Simulation summary

[r²SCAN+rVV10] Cs3Rb2InI6 (space group C2/m): magnitude of CQ(In) = 6.82 MHz, max. NQR freq. (In) = 1.13 MHz
[r²SCAN] Ti2CuZn5 (space group I4/mmm): magnitude of CQ(Cu) = 0.562 MHz, max. NQR freq. (Cu) = 0.281 MHz
[r²SCAN+rVV10] MnTa2S5 (space group Cmcm): magnitude of CQ(Ta) = 635 MHz, max. NQR freq. (Ta) = 133 MHz
[r²SCAN+rVV10] Rb2U2ZrS6 (space group C2/m): magnitude of CQ(Zr) = 2.72 MHz, max. NQR freq. (Zr) = 0.741 MHz
[r²SCAN+U] Rb4Mg3VF12 (space group Im-3m): magnitude of CQ(Mg) = 2.28 MHz, max. NQR freq. (Mg) = 0.685 MHz, Vzz at the V nucleus = 0.00 ×10²¹ V/m²
[r²SCAN+U] Zn2MnSbO6 (space group P2_1/m): magnitude of CQ(Sb) = 228 MHz, max. NQR freq. (Sb) = 62.5 MHz
[r²SCAN] BaCa2Mg3 (space group P4/mmm): magnitude of CQ(Ca) = 0.566 MHz, max. NQR freq. (Ca) = 0.121 MHz
[r²SCAN] Y2Rh3Zn (space group R-3m): magnitude of CQ(Zn) = 17.1 MHz, max. NQR freq. (Zn) = 5.13 MHz
[r²SCAN] KCuRuF6 (space group C2): magnitude of CQ(Cu) = 91.4 MHz, max. NQR freq. (Cu) = 45.7 MHz, Vzz at the Ru nucleus = -19.3 ×10²¹ V/m², electric field gradient asymmetry η at the ruthenium nucleus = 0.10, magnitude of CQ(Ru) = 214 MHz, max. NQR freq. (Ru) = 64.2 MHz
[r²SCAN+rVV10] KNaMg2Sb2 (space group P4mm): magnitude of CQ(Na) = 0.162 MHz, max. NQR freq. (Na) = 0.081 MHz, Vzz at the Mg nucleus = 0.175 ×10²¹ V/m², electric field gradient asymmetry η at the magnesium nucleus = 0.42, magnitude of CQ(Mg) = 0.843 MHz, max. NQR freq. (Mg) = 0.245 MHz
[r²SCAN] HfMnAu4 (space group P4/mmm): magnitude of CQ(Mn) = 5.06 MHz, max. NQR freq. (Mn) = 1.52 MHz
[r²SCAN] MgSb2O4 (space group P42/mbc): magnitude of CQ(Sb) = 508 MHz, max. NQR freq. (Sb) = 152 MHz
[r²SCAN+rVV10] NaScTe4 (space group P4/nbm): magnitude of CQ(Sc) = 7.05 MHz, max. NQR freq. (Sc) = 1.51 MHz, Vzz at the Te nucleus = 66.9 ×10²¹ V/m², electric field gradient asymmetry η at the tellurium nucleus = 0.34
[r²SCAN+rVV10] C13H8Br3NO (space group P-1): magnitude of CQ(N) = 3.81 MHz, max. NQR freq. (N) = 2.86 MHz
[r²SCAN] Ca3ScZr2As6 (space group C2/m): magnitude of CQ(Zr) = 5.64 MHz, max. NQR freq. (Zr) = 1.69 MHz
[r²SCAN+rVV10] RaSeS2 (space group P-42_1m): magnitude of CQ(S) = 41.0 MHz, max. NQR freq. (S) = 20.6 MHz
[r²SCAN] Eu2NiPdGa4 (space group Amm2): magnitude of CQ(Pd) = 104 MHz, max. NQR freq. (Pd) = 31.1 MHz
[r²SCAN+rVV10] Cs2MnNp2S6 (space group C2/m): magnitude of CQ(Mn) = 8.90 MHz, max. NQR freq. (Mn) = 2.53 MHz
[r²SCAN+U] low-temperature clinopyroxene LiCrSi2O6: magnitude of CQ(Cr) = 3.77 MHz, max. NQR freq. (Cr) = 1.90 MHz
[r²SCAN] Hg2GeO4 (space group Fddd): magnitude of CQ(O) = 6.42 MHz, max. NQR freq. (O) = 1.74 MHz
[r²SCAN] La6RuGe2 (space group P-62m): magnitude of CQ(Ge) = 3.07 MHz, max. NQR freq. (Ge) = 0.511 MHz
[r²SCAN+U] MnAlGeO5 (space group Pnnm): magnitude of CQ(Al) = 3.20 MHz, max. NQR freq. (Al) = 0.880 MHz, Vzz at the Ge nucleus = 6.96 ×10²¹ V/m², electric field gradient asymmetry η at the germanium nucleus = 0.24, magnitude of CQ(Ge) = 33.0 MHz, max. NQR freq. (Ge) = 5.47 MHz
[r²SCAN] HfMoP (space group P-62m): magnitude of CQ(Mo) = 2.15 MHz, max. NQR freq. (Mo) = 0.633 MHz
[r²SCAN] BaAg2ZnAl (space group Imm2): magnitude of CQ(Zn) = 8.69 MHz, max. NQR freq. (Zn) = 2.50 MHz, Vzz at the Al nucleus = -1.40 ×10²¹ V/m², electric field gradient asymmetry η at the aluminum nucleus = 0.81, magnitude of CQ(Al) = 4.98 MHz, max. NQR freq. (Al) = 1.36 MHz